Task: estimate the DFT-r2SCAN result for a neutral Te vacancy defect (VTe) (3-fold site) in triclinic NiBa2Te4O10Cl2 (No. 2) (cell size N_atoms = 38).
Answer: total spin moment m_s of the cell 2 μ_B and largest atomic spin magnetic moment 0.881 μ_B

Task: estimate the optPBE-vdW result for Cd substituting for Ga in GaS2 (P-1) (1 in 12).
Answer: total spin moment m_s of the cell 0.999 μ_B and largest atomic spin magnetic moment 0.192 μ_B

Task: estimate the mBJ result for Nb substituting for Sc in delafossite ScCuO2 (R-3m) (1 in 7) (remark: doubtful).
Answer: total spin moment m_s of the cell 2 μ_B and largest atomic spin magnetic moment 1.623 μ_B

Task: estimate the LDA+U result for a neutral I self-interstitial (I_{i}) in trigonal FeRbO6I (No. 149) (cell size N_atoms = 27) (remark: doubtful: the moment doesn't fit the electron count, so bands are partly filled on this k-mesh).
Answer: total spin moment m_s of the cell 12.02 μ_B and largest atomic spin magnetic moment 3.619 μ_B

Task: estimate the DFT (LDA) result for a neutral Cd vacancy defect (VCd) (next to 4 Te) in orthorhombic ZnCd3S2Te2 (No. 25) (cell size N_atoms = 32) (remark: doubtful).
Answer: total spin moment m_s of the cell 0.000 μ_B

Task: estimate the rev-vdW-DF2 result for a neutral S vacancy (site 10 of 10) in Hf2Zr2TiS10 (Cm) (30-atom cell) (remark: doubtful: the moment doesn't fit the electron count, so bands are partly filled on this k-mesh).
Answer: total spin moment m_s of the cell 1.201 μ_B and largest atomic spin magnetic moment 0.350 μ_B

Task: estimate the DFT-r2SCAN result for a neutral Pd vacancy (site 2 of 2) in TiPd6Ni (P4/mmm) (32-atom cell) (remark: doubtful: the cells may be in different spin or electronic states, so their differences needn't come from the stated change).
Answer: total spin moment m_s of the cell 6.628 μ_B

Q: What does r2SCAN+rVV10 give for P incorporated on the O sublattice (PO) (site 1 of 3) in titanite-type CaGe2O5 (No. 15) (1 out of 20)?
A: The total spin moment m_s of the cell is 1 μ_B and the largest atomic spin magnetic moment is 0.456 μ_B.

Task: estimate the DFT-r2SCAN result for Ni incorporated on the Al sublattice (NiAl) in titanite-type AlCaSiO4F (1 out of 6).
Answer: total spin moment m_s of the cell 3 μ_B and largest atomic spin magnetic moment 2.083 μ_B

Q: What does r2SCAN+D4 give for Se incorporated on the As sublattice (SeAs) in monoclinic ZnBa2AsSb (No. 11) (12.5% Se doping) (remark: doubtful: the moment doesn't fit the electron count, so bands are partly filled on this k-mesh)?
A: The total spin moment m_s of the cell is 0.611 μ_B and the largest atomic spin magnetic moment is 0.024 μ_B.

Task: estimate the DFT-r2SCAN result for S substituting for Br in BeCu2Br4 (I-42m) (1 in 20).
Answer: total spin moment m_s of the cell 0.999 μ_B and largest atomic spin magnetic moment 0.211 μ_B

Q: What does AM05 give for Y incorporated on the Zr sublattice (YZr) (site 1 of 2) in orthorhombic ordered Hf0.25Zr0.75O2 (No. 21) (1 out of 12) (remark: doubtful: the moment doesn't fit the electron count, so bands are partly filled on this k-mesh)?
A: The total spin moment m_s of the cell is 0.870 μ_B and the largest atomic spin magnetic moment is 0.074 μ_B.

Q: What does DFT-r2SCAN give for a neutral Li vacancy defect (VLi) (site 2 of 2) in gamma-lithium thiophosphate (cell size N_atoms = 32)?
A: The total spin moment m_s of the cell is 1 μ_B and the largest atomic spin magnetic moment is 0.147 μ_B.

Task: estimate the AK13 result for a neutral Al vacancy (site 1 of 3) in In4GaAl3P8 (Pm) (32-atom cell) (remark: doubtful: the moment doesn't fit the electron count, so bands are partly filled on this k-mesh).
Answer: total spin moment m_s of the cell 2.566 μ_B and largest atomic spin magnetic moment 0.385 μ_B

Task: estimate the DFT-PBEsol result for vanadium incorporated on the Sr sublattice in orthorhombic Sr2SnO4 (strontium orthostannate) (No. 64) (25% V doping).
Answer: total spin moment m_s of the cell 1 μ_B and largest atomic spin magnetic moment 0.696 μ_B

Task: estimate the DFT (LDA) result for Ge incorporated on the P sublattice (GeP) (site 1 of 2) in monoclinic NaP2SbS6 (No. 4) (1 out of 8).
Answer: total spin moment m_s of the cell 0.991 μ_B and largest atomic spin magnetic moment 0.210 μ_B

Task: estimate the DFT-PBEsol result for Nb incorporated on the Zn sublattice (NbZn) in trirutile zinc tantalate (1 out of 4) (remark: doubtful: the moment doesn't fit the electron count, so bands are partly filled on this k-mesh).
Answer: total spin moment m_s of the cell 1.68 μ_B and largest atomic spin magnetic moment 0.607 μ_B

Q: What does r2SCAN+rVV10 give for Sb incorporated on the Te sublattice (SbTe) (4-fold site) in triclinic NiCa2Te4O10Cl2 (No. 2) (1 out of 8) (remark: doubtful: the cell isn't fully relaxed)?
A: The total spin moment m_s of the cell is 3 μ_B and the largest atomic spin magnetic moment is 1.621 μ_B.

Q: What does RS-DDH give for a neutral Sn vacancy defect (VSn) in orthorhombic SnCa3F2 (No. 63) (cell size N_atoms = 24) (remark: doubtful)?
A: The total spin moment m_s of the cell is 0.500 μ_B and the largest atomic spin magnetic moment is 0.022 μ_B.

Q: What does DFT (LDA) give for a neutral In vacancy defect (VIn) (site 2 of 2) in rhombohedral Ga5In2PAs6 (No. 160) (cell size N_atoms = 42) (remark: doubtful: the moment doesn't fit the electron count, so bands are partly filled on this k-mesh)?
A: The total spin moment m_s of the cell is 0.627 μ_B and the largest atomic spin magnetic moment is 0.274 μ_B.

Task: estimate the DFT-r2SCAN result for a neutral Ga-on-P antisite (site 2 of 2) in InGa5P2As4 (Pmm2) (24-atom cell) (remark: doubtful).
Answer: total spin moment m_s of the cell 0.469 μ_B and largest atomic spin magnetic moment 0.086 μ_B

Task: estimate the DFT-PBEsol result for Al substituting for Cu in H2CuSe2O6 (P21/c) (1 in 4) (remark: not the ground state).
Answer: total spin moment m_s of the cell 2 μ_B and largest atomic spin magnetic moment 0.480 μ_B

Task: estimate the r2SCAN+rVV10 result for a neutral Pd vacancy (site 1 of 2) in CrPtPd6 (P4/mmm) (32-atom cell) (remark: doubtful).
Answer: total spin moment m_s of the cell 8.683 μ_B

Task: estimate the r2SCAN+rVV10 result for As incorporated on the Se sublattice (AsSe) in orthorhombic AgLaSrSSe2 (No. 63) (1 out of 12) (remark: doubtful).
Answer: total spin moment m_s of the cell 0.333 μ_B and largest atomic spin magnetic moment 0.121 μ_B